{"compound": "ZnCd4S4Te", "space_group": "Imm2, No. 44", "method": "PBEsol", "remark": "without LO-TO splitting", "ω_max(Γ) [cm⁻¹]": 284}